PBE0-D3(BJ) predicts that the gas-phase reaction TeH(NCO) → Te + HNCO (remark: not checked against measurements; spin-orbit coupling is treated only roughly) has a reaction enthalpy change, ΔH_rxn (298 K) of 53.9 kJ/mol and a reaction entropy change at 298 K, 1 bar of 107 J/(mol K).
r2SCAN+rVV10 gives an unsupported (010) nanosheet comprising 6 cationic layers of orthorhombic Pca21-Hf₀.₅Zr₀.₅O₂ (c-axis polarization, plane-by-plane Hf/Zr alternation, top and bottom each with 2 NH in place of O per 27 Å² cell) (remark: not checked against measurements; sensitive to the arrangement of H; the k-mesh can miss a band edge) an E_vac − E_CBM(bulk) averaged over both faces of 1.64 eV.
PBEsol on r2SCAN geometries predicts that an extra K atom in hydrogenated amorphous silicon carbide (SiC:H) with 42% H (in charge state +1, EF = (E_VBM + E_CBM)/2, averaged over the most favourable site per cell) (remark: not checked against measurements; the glass is a bond-switching model; the glass settled further in some cells) has an E_sol (ref. bulk K) of -0.33 eV and a dissolution energy with respect to a free K atom of -1.26 eV.
ωB97M-V/SMD//B3LYP-D4 gives the first transition state for cleavage of the Si–O bond in the SiO₂ cluster model Si(OH)₂F-OSi(OH)₃ by OH⁻ in aqueous solution (6 further explicit waters, etchant at 1 mol/L, associative path; at this point: Si-O forms and H transfer) a Wiberg bond order (WBO) of the silicon–oxygen bond to the leaving group of 0.68, an IAO charge on the central Si atom of 1.91 e, an intrinsic atomic orbital (IAO) charge of the departing oxygen of -1.04 e and a bond order (Wiberg) of the nascent Si–O bond of 0.42.
r2SCAN+rVV10 with HSE06 band edges predicts that the Wᵢ defect in zinc blende aluminum antimonide (remark: a lower state may be missing; a charge may not be stable) has a most positive thermodynamically stable charge state of 2 e and a lowest stable charge state of -1 e.
transition-state theory with Eckart tunneling on PBE0-D3(BJ)//ωB97X-D3(BJ) predicts that the insertion reaction SiH₃CH₃ + SiH₂ → CH₃SiH₂SiH₃ in the gas phase (remark: the same calculation in ωB97M-V missed its lab check on rates; in ωB97M-V at 300 °C it's limited by collisions, so only an upper bound; overstated, as the saddle lies below the reactants; may be far slower at low pressure) has a log10 k at 100 °C (high-pressure limit, k in cm³ molecule⁻¹ s⁻¹) of -9.3, a log10 k at 200 °C (high-pressure limit, k in cm³ molecule⁻¹ s⁻¹) of -9.2, a log10 k at 300 °C (high-pressure limit, k in cm³ molecule⁻¹ s⁻¹) of -9.2 and a log10 k at 400 °C (high-pressure limit, k in cm³ molecule⁻¹ s⁻¹) of -9.2.
optB88-vdW//rev-vdW-DF2 gives *RhCl(PF₃)₂ + *Al → *Rh(PF₃)₂ + *AlCl on Rh(211) (remark: this method puts whole depositions too far uphill; a bond is so stretched that an adsorbate may be little more than its pieces) a ΔE_rxn (species adsorbed separately) of -0.60 eV.
ωB97M-V//ωB97X-D3(BJ) predicts that gaseous MoBr (name: molybdenum monobromide) (remark: not checked against measurements) has a vertical electron affinity of 1.05 eV, an electron affinity E(optimized neutral) − E(optimized anion) of 1.24 eV and an anion vertical electron detachment energy (VEDE) of 1.38 eV.